First-principles data

amorphous InGaZnO4, In atom (bonded to 6 O; 2.75 Å from the defect) at interstitial H (charge -1; as a hydroxyl; nearest metals Zn at 2.5 Å, Ga at 2.7 Å, Zn at 2.7 Å, In at 2.8 Å and Zn at 2.8 Å) by DFT-r2SCAN (remark: such values missed their lab check, which had only other elements; a learned potential made the glass; metals trap two of the electrons, and in HSE06 such forms are almost never as stable as charge +1; includes a lasting rearrangement of the glass) -> ¹¹⁵In C_Q -278 MHz, EFG asymmetry parameter η 0.43